DFT results

DFT (LDA) gives In3AgP2Te2 [P-4m2] a C33 of 79.90 GPa, a C44 of 26.37 GPa and a VRH Poisson's ratio of 0.340.
DFT-PBEsol gives Sn2NiF6 [P-3] a C33 of 21.26 GPa, a C44 of 10.83 GPa, a maximum atom-resolved spin moment of 1.655 Bohr magnetons, a VRH Poisson's ratio of 0.214, a polycrystalline longitudinal sound velocity of 2.901 km s⁻¹ and an isotropic aggregate VS of 1.750 km s⁻¹.
DFT-PBEsol gives Bi2ZnO6 [P-31m] a C33 of 124.8 GPa, a C44 of 36.01 GPa, a VRH Poisson's ratio of 0.357, a polycrystalline longitudinal sound velocity of 4.438 km s⁻¹, an isotropic aggregate VS of 2.094 km s⁻¹ and a ΘD (elastic) of 300.1 K.
DFT-PBEsol predicts that Rh4TiMg3 [R-3m] has a C33 of 263.7 GPa, a C44 of 68.17 GPa, a VRH Poisson's ratio of 0.293, a polycrystalline longitudinal sound velocity of 5.663 km s⁻¹, an isotropic aggregate VS of 3.064 km s⁻¹ and a ΘD (elastic) of 417.9 K.
DFT-PBEsol predicts that PdMgSrBa [R3m] has a C33 of 22.51 GPa, a C44 of 6.19 GPa, a VRH Poisson's ratio of 0.368, a polycrystalline longitudinal sound velocity of 2.582 km s⁻¹, an isotropic aggregate VS of 1.179 km s⁻¹ and a ΘD (elastic) of 119.1 K.
DFT-PBEsol predicts that AgCd2AlS4 [I-42m] has a C33 of 79.18 GPa, a C44 of 26.64 GPa, a VRH Poisson's ratio of 0.368, a polycrystalline longitudinal sound velocity of 4.551 km s⁻¹, an isotropic aggregate VS of 2.079 km s⁻¹ and a ΘD (elastic) of 246.6 K.
DFT-r2SCAN gives CdY5 [P4/mmm] a C33 of 54.03 GPa, a C44 of 32.17 GPa, a VRH Poisson's ratio of 0.283, a polycrystalline longitudinal sound velocity of 3.725 km s⁻¹, an isotropic aggregate VS of 2.050 km s⁻¹ and a ΘD (elastic) of 216.4 K.
DFT-PBEsol predicts that SnPtMg [P-62m] has a C33 of 93.87 GPa, a C44 of 44.68 GPa, a VRH Poisson's ratio of 0.349, a polycrystalline longitudinal sound velocity of 3.882 km s⁻¹, an isotropic aggregate VS of 1.870 km s⁻¹ and a ΘD (elastic) of 234.9 K.